DFT results

compound, space group, system, method, magnetic moment [μ_B/atom]
Co5InAl4, P4/mmm, "(110) surface, 4.0 Å film", GGA-PBEsol, 0.44
Fe₅Ir (101) surface, "P4/mmm, No. 123", 8.0 Å film, optB88-vdW, 2.40